* orthorhombic SiSe2 in Ibam, Pd substituting for Si, 1 in 16: HISS (remark: doubtful) theoretical widest gap near the Fermi level 1.502 eV [measured: undoped SiSe2 (phase not stated): band gap 2.4 eV]